DFT results

transition-state theory on optB88-vdW//r2SCAN+rVV10 (no better than guessing on published processes) run on uncovered W(110) compared with hydroxyl-covered monoclinic ZrO2(-111), bridging OH density 4.5 nm⁻², initial uptake of tetrakis(dimethylamido)hafnium after the inhibitor butanal (100 Pa; a full layer wherever it stays), precursor at 10 Pa (remark: r2SCAN+rVV10 missed its lab check on sticking probabilities; first steps on ideal surfaces, not a film's selectivity; this approach missed its lab check on selectivity; uptake on W(110) may be too high; uptake on ZrO2 is rough) finished: log10 of the uptake rate on W(110) over that on ZrO2 (150 °C) = -16.1, log10 of the uptake rate on W(110) over that on ZrO2 (250 °C) = -15.1, log10 of the uptake rate on W(110) over that on ZrO2 (350 °C) = -14.3